Computed values

r2SCAN+rVV10 predicts that full-Heusler Li2TlBi has a volume of 22.4 Å³/atom. r²SCAN gives a (121)-oriented Ag16Mg7CdGe8O32 surface in I-4 a surface energy of 1.04 J/m2.